{"compound": "Cd3ZnTe3Se", "space_group": "R3m", "method": "PBE+D3(BJ)", "remark": "doubtful: it includes the strain energy of another functional's geometry", "mixing energy relative to Cd₃ZnTe₄ and Cd₃ZnSe₄ in the P-43m structure [meV per atom]": 10.50}
{"compound": "Cd₃ZnTeSe₃", "space_group": "R3m, rhombohedral", "method": "PBE", "mixing energy relative to Cd₃ZnTe₄ and Cd₃ZnSe₄ in the P-43m structure [meV per atom]": 11.98, "directionally averaged hole effective mass (harmonic mean) [m₀]": 0.160}